Computed values

| Formula | Space group | Method | Lowest optical phonon at the zone centre (negative if imaginary) [cm⁻¹] |
|---|---|---|---|
| AgRuAu2 | I-4m2 | PBEsol | 116.7 |